First-principles data

Calculations on a neutral palladium monovacancy (next to 6 Pd and 6 Pt) in Pt4Pd3 [Immm] (calculated in a cell of 35 atoms) with r2SCAN yield a mean outward shift of the defect site's first shell of neighbours of -0.052 Å and a largest shift of a host atom of 0.099 Å. Calculations on Mg2GeSi2O8 [C2/m] with r2SCAN yield a mean distance from Mg to its 6 nearest neighbours of 2.072 Å. Calculations on V5Si [Cmmm] with r2SCAN+D3(BJ) yield a density of states within about 0.2 eV of the Fermi level of 0.828 states/eV per atom. Calculations on the (001) surface of CoCu3Sn6 [P2_1/c] (d_slab = 13.7 Å) with r2SCAN+rVV10 (remark: doubtful: it includes the strain energy of another functional's geometry) yield a surface energy of 0.99 J/m².